Simulation summary

crystal, space group, system, functional, remark, result, measured
Pd2Si, P-62m, "(10-11) surface, outer planes as cut: Pd/Pd/Si/PdSi at depths of 0.0/0.5/0.7/1.2 Å", rev-vdW-DF2, not checked against measurements, WF 4.8 eV, Pd2Si (P-62m): work function 5.1 eV (approximate mid-value of reported values)
the gas-phase dissociative ionization e⁻ + C2H5Cl → CH2ClCH2 + H⁺ + 2 e⁻, -, parent molecule: chloroethane, ωB97M-V//ωB97X-D3(BJ), -, thermodynamic energy threshold E_thr at 0 K 17.75 eV, -